DFT results

When Ti on Si's site next to interstitial C in 4H-SiC [P63mc] (4H polytype, charge -1, Cs symmetry, local vibrational mode: the highest of 3, an asymmetric C-C-Si stretch) is calculated with HSE06 at r²SCAN's lattice, the harm. freq. is 1491 1/cm.
We ran r2SCAN on TaAl3 [I4/mmm] (D0₂₂-type, [010] shear on (001), only the resolved shear stress nonzero) and found that its strain perpendicular to the slip plane at a shear strain of 21% is 3.5 %.